Simulation summary

Q: What does PBE0+SOC give for Mg2Zn3S4Se in I-4m2?
A: The calculated Eg is 4.1 eV.

Q: What does PET-OMat-S (machine-learned potential) give for InNi₆Sb in P6̄m2?
A: The c44 is 43.52 GPa, the VRH Poisson's ratio is 0.342, the polycrystalline longitudinal elastic wave velocity vl is 4.935 km/s, the polycrystalline shear wave velocity is 2.417 km/s and the elastic-constant Debye temperature TD is 344.6 K.

Task: estimate the DFT-LDA result for ScV2Ga4 in I4/mmm.
Answer: calculated Eg 0.0 eV

Task: estimate the PET-OMat-S (machine-learned potential) result for In2Ga4N3Sb3 in P3m1 (remark: without LO-TO splitting).
Answer: highest phonon wavenumber at q = 0 (without LO–TO splitting) 571 cm^-1